DFT results

ωB97X-D3(BJ) gives the TS for the abstraction CoCl₂ + SiCl₃ → CoCl + SiCl₄ in the gas phase (on the S = 1 surface) a r_Co–Cl (breaking bond) of 2.11 Å, a Mayer bond order of the breaking Co–Cl bond of 0.85, a bond-forming Si···Cl distance of 2.62 Å and a Mayer bond order between the bond-forming Si and Cl atoms of 0.35.